Calculated properties

CaHfN2 (R-3m) by DFT-r2SCAN -> crystal elongation from the Wulff construction 1.04, ECS flatness 1, largest {hkl} Wulff area fraction 100 %, weighted surface energy of the Wulff shape 1.12 J m-2, formation energy ΔEf for a 5 nm crystallite -1.683 eV atom⁻¹, Wulff shape sphericity Ψ 0.81
Co1 Ir1 (No. 187) by DFT-r2SCAN -> crystal elongation from the Wulff construction 1, ECS flatness 1.02, largest {hkl} Wulff area fraction 36 %, weighted surface energy of the Wulff shape 2.47 J m-2, formation energy ΔEf for a 5 nm crystallite 0.262 eV atom⁻¹, Wulff shape sphericity Ψ 0.95
Ni2TiSn (Fm-3m) by r2SCAN+rVV10 -> crystal elongation from the Wulff construction 1, ECS flatness 1, weighted surface energy of the Wulff shape 1.94 J m-2, formation energy ΔEf for a 5 nm crystallite -0.246 eV atom⁻¹, Wulff shape sphericity Ψ 0.96
KAg2PS4 (I-42m) by r2SCAN+rVV10 -> crystal elongation from the Wulff construction 1, ECS flatness 1.02, largest {hkl} Wulff area fraction 47 %, weighted surface energy of the Wulff shape 0.37 J m-2, formation energy ΔEf for a 5 nm crystallite -0.525 eV atom⁻¹, Wulff shape sphericity Ψ 0.90
O1 Sc2 Y2 (No. 123) by DFT-r2SCAN -> crystal elongation from the Wulff construction 1.06, ECS flatness 1, largest {hkl} Wulff area fraction 30 %, weighted surface energy of the Wulff shape 1.18 J m-2, formation energy ΔEf for a 5 nm crystallite -1.007 eV atom⁻¹, Wulff shape sphericity Ψ 0.95
Zr4Pd2O (Fd-3m) by DFT-r2SCAN -> crystal elongation from the Wulff construction 1, ECS flatness 1, weighted surface energy of the Wulff shape 1.825 J m-2, formation energy ΔEf for a 5 nm crystallite -1.004 eV atom⁻¹, Wulff shape sphericity Ψ 0.99
Ba4 Cu1 O12 W2 Y1 (No. 123) by DFT-r2SCAN (remark: with most of the surface rearranged) -> crystal elongation from the Wulff construction 1.09, ECS flatness 1, weighted surface energy of the Wulff shape 0.99 J m-2, formation energy ΔEf for a 5 nm crystallite -2.749 eV atom⁻¹, Wulff shape sphericity Ψ 0.96
BaMn2P2 (I4/mmm) by DFT-r2SCAN -> crystal elongation from the Wulff construction 1, ECS flatness 1.45, weighted surface energy of the Wulff shape 0.75 J m-2, formation energy ΔEf for a 5 nm crystallite -0.913 eV atom⁻¹, Wulff shape sphericity Ψ 0.87, proportion of the equilibrium crystal habit covered by {001} faces 9 %
LaSnBi (Cmcm) by r2SCAN+rVV10 -> crystal elongation from the Wulff construction 1.03, ECS flatness 1, largest {hkl} Wulff area fraction 18 %, weighted surface energy of the Wulff shape 0.92 J m-2, formation energy ΔEf for a 5 nm crystallite -0.642 eV atom⁻¹, Wulff shape sphericity Ψ 0.96
Ta3S2 (I4/mmm) by r2SCAN+rVV10 -> crystal elongation from the Wulff construction 1, ECS flatness 5.14, largest {hkl} Wulff area fraction 72 %, weighted surface energy of the Wulff shape 0.65 J m-2, formation energy ΔEf for a 5 nm crystallite -0.610 eV atom⁻¹, Wulff shape sphericity Ψ 0.60
Gd2CoSn6 (Cmmm) by DFT-r2SCAN -> crystal elongation from the Wulff construction 1.03, ECS flatness 1.01, largest {hkl} Wulff area fraction 25 %, weighted surface energy of the Wulff shape 0.898 J m-2, formation energy ΔEf for a 5 nm crystallite -0.226 eV atom⁻¹, Wulff shape sphericity Ψ 0.95
Al2 Ir1 O6 (No. 136) by DFT-r2SCAN -> crystal elongation from the Wulff construction 1.81, ECS flatness 1, weighted surface energy of the Wulff shape 1.25 J m-2, formation energy ΔEf for a 5 nm crystallite -2.027 eV atom⁻¹, proportion of the equilibrium crystal habit covered by {001} faces 0.6 %